Computed values

L10 NiFe (P4/mmm), (101) surface, 12.3 Å film / PBE / mean nearest-neighbor separation: 2.485 Å / z_max − z_min of the slab's atomic positions: 10.23 Å / shortest interatomic distance: 2.475 Å
trigonal ordered HgS0.5Se0.5 (P3m1) / PBEsol (remark: without LO-TO splitting) / maximum zone-center phonon frequency (no LO-TO splitting): 244 cm^-1
rhombohedral ordered GaP0.75As0.25 (R3m), sulfur replacing phosphorus (S_P) (site 1 of 3), 1 in every 12 substituted / PBEsol / substitution energy: 0.45 eV
orthorhombic H2CrO2 (Cmc21), freestanding sheet, 1-layer slab / LDA+U (remark: not the ground state) / calculated VBM–CBM gap: 1.26 eV
hexagonal potassium phosphide (K3P) (P63/mmc), neutral potassium-site vacancy (V_K) (9-fold site), 24 atoms/cell / SCAN / maximum site-projected spin moment: 0.106 μB
Ta3Ge4Si2 (C222) / rev-vdW-DF2 / calculated VBM–CBM gap: 0.00 eV
CdZn2S2Se (Imm2), neutral Zn-on-Cd antisite, 30-atom cell, from the pure elements / PBEsol / defect formation energy: -0.31 eV
zinc telluride (ZnTe), (110) facet, d_slab = 8.6 Å / HSE06 / calculated VBM–CBM gap: 2.73 eV [experiment: bulk ZnTe (F-43m): band gap 2.28 eV (298 K)]